| Compound | System | Method | Remark | Site-projected s spin magnetisation (PAW sphere) [electrons] | p spin population ρ_p inside the atom's PAW sphere [electrons] |
|---|---|---|---|---|---|
| amorphous InGaZnO₄ generated with a cooling rate of 270 K/ps | O atom (neighbours Ga at 1.85 Å (which has 4 O), In at 2.11 Å (5 O), In at 2.21 Å (6 O); 2.43 Å from the defect) at interstitial H (charge 0; as H on metal; nearest metals Zn at 1.7 Å, In at 2.1 Å, Ga at 2.7 Å, Zn at 2.8 Å and Ga at 3.0 Å) | r²SCAN | a learned potential made the glass; the structure isn't a minimum in HSE06; this form is never the stable one in HSE06 | 0.003 | 0.141 |